Calculated properties

According to PBE, Ta2NbVC2 (space group P3m1) (1 + 1 superlattice) has a ΔE<sub>f</sub> of -0.56 eV atom⁻¹.